hydroxylated (0001) surface of α-quartz SiO₂, initially with 9.7 geminal silanol groups nm⁻², after adsorbing 1.4 HCl nm⁻², simulation cell with a 1.44 nm² cross-section parallel to the surface by r2SCAN+rVV10 (remark: from a provisional projection) → mean Cl-H ICOHP (added Cl bonded to 1 H) -7.38 eV, mean Cl-H bond order ICOBI (added Cl bonded to 1 H) 0.79